Simulation summary

According to r²SCAN+rVV10, Ba1 Ge1 O8 P2 (No. 147) has a bulk modulus of 70 GPa.
At the r²SCAN+rVV10 level, Cu16 Mg7 Mn1 Sn8 Te32 (No. 121) shows a bulk modulus of 50 GPa.
At the r²SCAN level, cubic palladium diselenide shows a bulk modulus of 91 GPa.
According to r²SCAN, La3 Pt4 Zn4 (No. 71) has a bulk modulus of 102 GPa.
According to r²SCAN+rVV10, La7 Mo7 O30 (No. 148) has a bulk modulus of 124 GPa.
According to r²SCAN, Ag1 Co6 Y12 (No. 204) has a bulk modulus of 49 GPa.
According to r²SCAN+rVV10, Na1 Se2 Sm1 (No. 166) has a bulk modulus of 42 GPa.
At the r²SCAN level, Ac4 Pt3 Te1 (No. 38) shows a bulk modulus of 64 GPa.
According to GGA-PBEsol, Ga1 O6 Sc3 (No. 206) has a bulk modulus of 181 GPa.
According to r²SCAN, Al1 Bi1 Mg14 (No. 187) has a bulk modulus of 42 GPa.
According to r²SCAN, Re1 Ta6 W3 (No. 11) has a bulk modulus of 253 GPa.
At the r²SCAN level, Fe2CoPt5 (Pbam) shows a bulk modulus of 236 GPa.